First-principles data

HSE06 on r2SCAN geometries predicts that a Ga atom (bonded to 4 O at 1.82 to 1.98 Å) in low-density a-InGaZnO4 (ρ = 4.75 g/cm³) (quenched sample no. 2, free of defects) (remark: such values missed their lab check; a learned potential made the glass) has a quadrupole interaction constant C_Q of the ⁷¹Ga nucleus of 27.8 MHz.